[B3LYP-D4/C-PCM] aqueous-phase H₂O₂/HF oxidation of the Si–Si bond in a SiH(SiH₃)₂-SiH₃ cluster representing silicon, 3 additional explicit water molecules, 1 M preassociated etchant, stepwise oxidation (remark: this method missed its lab check): Gibbs energy rise at 25 °C (between the two points that set ωB97M-V's barrier) = 123.7 kJ/mol